With transition-state theory on HSE06-D3(BJ)//r²SCAN+rVV10, we obtain for the reaction O-Hf(C5H5)(NMe2)2* + NH3 → O-Hf(C5H5)(NH2)(NMe2)* + HNMe2 (co-reactant's ligand exchange; following O-H* + HfCp(NMe2)3 → O-Hf(C5H5)(NMe2)2* + HNMe2; the grafted Hf is bonded to one O of the surface) on OH-terminated α-cristobalite SiO2(101), 4.9 single SiOH/nm² (1.63 nm² surface cell) (remark: r2SCAN+rVV10 missed its lab check on barriers; a higher saddle may lie on the way; a lower path may exist) a log10 of the rate constant of crossing the barrier in s⁻¹ (from the adsorbed state, 300 °C) of 2.4 and a log10 of the rate constant of crossing the barrier in s⁻¹ (from the adsorbed state, 400 °C) of 3.9.
With transition-state theory on rev-vdW-DF2//r²SCAN+rVV10, we obtain for the reaction N-H* + Hf(OMe)4 → N-Hf(OMe)3* + MeOH (first ligand exchange) on NH2/NH-terminated β-Si3N4(0001) (6.0 NH2 nm⁻², 6.0 NH nm⁻²) (1.50 nm² surface cell) (remark: r2SCAN+rVV10 missed its lab check on barriers; the products lie above the transition state) a log10 of the rate constant of crossing the barrier in s⁻¹ (from the adsorbed state, 100 °C) of 4.0, a log10 of the rate constant of crossing the barrier in s⁻¹ (from the adsorbed state, 200 °C) of 5.9, a log10 of the rate constant of crossing the barrier in s⁻¹ (from the adsorbed state, 300 °C) of 7.1 and a log10 of the rate constant of crossing the barrier in s⁻¹ (from the adsorbed state, 400 °C) of 7.9.
Calculations on the etch step (*Ge)GeCl3 + *Ge-Cl → *Ge-*Ge + GeCl4(g), where the two that stay were already bonded before the step (GeCl4 leaving, with a neighbour's Cl; once the site has reacted with 2 HCl) on Cl-terminated Ge(100)-(2×1), one Cl per dimer atom (1.28 nm² surface cell) with transition-state theory on r²SCAN+rVV10 (remark: this method missed its lab check on barriers; includes the strain of a crowded layer) yield a log10 of the rate constant of crossing the barrier in s⁻¹ (25 °C) of -8.9, a log10 of the rate constant of crossing the barrier in s⁻¹ (250 °C) of 0.7 and a log10 of the rate constant of crossing the barrier in s⁻¹ (600 °C) of 5.9.
Calculations on the reaction CH3* + H* → CH4(g) (recombinative desorption) at the two atoms of one dimer (Ge-CH3 and Ge-H) on Si(001)-(2×1):H surface, apart from the reacting sites (2.36 nm² surface cell) with transition-state theory on HSE06-D3(BJ)//r²SCAN+rVV10 (remark: r2SCAN+rVV10 missed its lab check on barriers) yield a log10 of the rate constant of crossing the barrier in s⁻¹ (400 °C) of -4.8, a log10 of the rate constant of crossing the barrier in s⁻¹ (600 °C) of -0.6, a log10 of the rate constant of crossing the barrier in s⁻¹ (800 °C) of 2.0 and a log10 of the rate constant of crossing the barrier in s⁻¹ (1000 °C) of 3.9.
Calculations on the etch step (*Si)2(*SiH)SiF + HF(g) + HF(g) → (*Si)2SiF2 + *SiH2 + HF(g) (HF breaking the Si-Si dimer bond, with a second HF as the proton's relay) on H-terminated Si(100)-(2×1), one H per dimer atom (1.18 nm² surface cell) with transition-state theory on ωB97M-V//r²SCAN+rVV10 (remark: r2SCAN+rVV10 missed its lab check on barriers) yield a log10 of the rate constant of crossing the barrier in s⁻¹ (from the adsorbed state, 25 °C) of -13.8, a log10 of the rate constant of crossing the barrier in s⁻¹ (from the adsorbed state, 250 °C) of -2.9 and a log10 of the rate constant of crossing the barrier in s⁻¹ (from the adsorbed state, 600 °C) of 2.9.
With transition-state theory on r²SCAN+rVV10, we obtain for the ligand transfer O* + TiF4 → O-TiF3* + F*, which hands F to a top In atom (originally bonded to 5 O) on clean bixbyite In2O3(111) (1.78 nm² surface cell) (remark: not checked against measurements; a higher saddle may lie on the way; the ligand ends on another atom) a log10 of the rate constant of crossing the barrier in s⁻¹ (from the adsorbed state, 150 °C) of 7.8, a log10 of the rate constant of crossing the barrier in s⁻¹ (from the adsorbed state, 250 °C) of 9.0 and a log10 of the rate constant of crossing the barrier in s⁻¹ (from the adsorbed state, 350 °C) of 9.8.
With transition-state theory on HSE06-D3(BJ)//r²SCAN+rVV10 with a ωB97M-V cluster correction, we obtain for the reaction SiHCl3(g) → SiHCl2* + Cl* (dissociative adsorption) at the two atoms of one dimer (bare Si and bare Si) on H-terminated Si(001)-(2×1) apart from the reaction site, with one C atom in the nearest equivalent top-layer site not bonded to the reaction site (2.36 nm² surface cell) (remark: r2SCAN+rVV10 missed its lab check on barriers) a log10 of the rate constant of crossing the barrier in s⁻¹ (from the adsorbed state, 800 °C) of 10.5 and a log10 of the rate constant of crossing the barrier in s⁻¹ (from the adsorbed state, 1000 °C) of 10.7.
Calculations on the reaction H* + H* → H2(g) (recombinative desorption) at two neighbouring top atoms (Sc-H and Ga-H) on H-covered (0001) surface of GaN (θ(H) = 3/4, in-plane cell area 1.05 nm²) with transition-state theory on ωB97M-V//r²SCAN+rVV10 (remark: r2SCAN+rVV10 missed its lab check on barriers) yield a log10 of the rate constant of crossing the barrier in s⁻¹ (700 °C) of 5.4, a log10 of the rate constant of crossing the barrier in s⁻¹ (900 °C) of 6.7 and a log10 of the rate constant of crossing the barrier in s⁻¹ (1100 °C) of 7.6.
Calculations on the reaction Cl* + H* → HCl(g) (recombinative desorption) at two bonded surface atoms (Ge-Cl and Sn-H) on Ge(110) with H termination away from the reaction site (1.36 nm² surface cell) with transition-state theory on HSE06-D3(BJ)//r²SCAN+rVV10 with a ωB97M-V cluster correction (remark: r2SCAN+rVV10 missed its lab check on barriers) yield a log10 of the rate constant of crossing the barrier in s⁻¹ (300 °C) of -4.6, a log10 of the rate constant of crossing the barrier in s⁻¹ (400 °C) of -2.0 and a log10 of the rate constant of crossing the barrier in s⁻¹ (500 °C) of 0.0.
With transition-state theory on r²SCAN+rVV10, we obtain for the reaction CH3* + H* → CH4(g) (recombinative desorption) at two neighbouring top atoms (Ga-CH3 and Ga-H) on otherwise H-covered GaN(0001), strained by +1.5% in its plane (H on three top atoms in four, 1.08 nm² cell) (remark: this method missed its lab check on barriers) a log10 of the rate constant of crossing the barrier in s⁻¹ (700 °C) of 0.0, a log10 of the rate constant of crossing the barrier in s⁻¹ (900 °C) of 2.2 and a log10 of the rate constant of crossing the barrier in s⁻¹ (1100 °C) of 3.8.
Calculations on the etch step *MoO2F + *F → MoO2F2(g) (the Mo is an adatom, and takes F from the terrace) on Mo(110) with 0.9 F/nm² on the terrace (1.12 nm² surface cell) with transition-state theory on r²SCAN+rVV10 (remark: not checked against measurements; the products lie above the transition state) yield a log10 of the rate constant of crossing the barrier in s⁻¹ (25 °C) of -0.2, a log10 of the rate constant of crossing the barrier in s⁻¹ (250 °C) of 5.2 and a log10 of the rate constant of crossing the barrier in s⁻¹ (600 °C) of 8.1.